DFT results

[r2SCAN+rVV10] Cs₂SbH (Pnma): occupation n_5p per Cs atom = 6.0, DOS-weighted average of E − E_VBM over occupied Cs 5p states = -9.38 eV, occupation n_5s per Sb atom = 1.7, DOS-weighted average of E − E_VBM over occupied Sb 5s states = -7.79 eV, occupation n_5p per Sb atom = 4.3, DOS-weighted average of E − E_VBM over occupied Sb 5p states = -0.81 eV